Simulation summary

monoclinic YSc5N6 (C2/m), magnesium atom occupying an yttrium lattice site (Mg_Y) | HSE06 | (0/−) defect level above the top of the valence band: 0.00 eV | (0/−) defect level below the bottom of the conduction band: 0.95 eV
orthorhombic Ca2Ta2O7 (110) (Cmc21), terminated by CaO over O | r2SCAN | energy of occupied surface states above the valence band maximum: 0.53 eV | directionally averaged tensile surface stress: 0.1 N/m
Fe0.75Mo0.25 (Im-3m), random alloy | r2SCAN | average magnitude of the local Fe spin moment (atomic spheres): 2.63 Bohr magnetons | average magnitude of the local Mo spin moment (atomic spheres): 0.34 Bohr magnetons
rhombohedral As2Te2S (R-3m), neutral sulfur vacancy (V_S), S-rich | r²SCAN+rVV10 | change in net magnetisation: 0.0 Bohr magnetons
CaF2 (Fm-3m), Ca vacancy | HSE06 (remark: the host may rearrange around v_Ca(+1); a lower state of v_Ca(+1) may be missing) | net magnetic moment of the defect with charge +1: 1 Bohr magnetons
cubic Co4SnS8 (100) (F-43m), terminated by 2 S over 2 Co | r2SCAN | energy of occupied surface states above the valence band maximum: 0.26 eV | directionally averaged tensile surface stress: 0.9 N/m
LaSiBO5 (P31), B on Si's site | r²SCAN with HSE06 band edges | (+/0) defect level above the top of the valence band: 0.97 eV | (+/0) defect level below the bottom of the conduction band: 6.21 eV | (0/−) defect level above the top of the valence band: 1.53 eV | (0/−) defect level below the bottom of the conduction band: 5.65 eV
2H-MoS2 (P63/mmc), tungsten–fluorine complex (W_Mo–F_S) | HSE06 (remark: shallow levels aren't counted) | most positive stable charge state: 1 e | minimum stable charge: -1 e